DFT results

- MoF5 adsorbed on Mo(110) precovered with 10.7 Si per nm², 1.12 nm² cell: rev-vdW-DF2 (remark: a ligand has nearly left the adsorbed molecule) shortest bond from adsorbate Mo to surface Si 2.49 Å, shortest bond from adsorbate F to surface Si 1.65 Å, longest Mo-F bond length within the adsorbate 2.55 Å
- atomic Mo adsorbed on Si-terminated Mo3Si(110) precovered with 14.8 Si per nm², simulation cell of 1.35 nm² in the surface plane: rev-vdW-DF2 (remark: the layer has a lower arrangement that the search missed) shortest bond from adsorbate Mo to surface Si 2.40 Å, shortest bond from adsorbate Mo to surface Mo 3.15 Å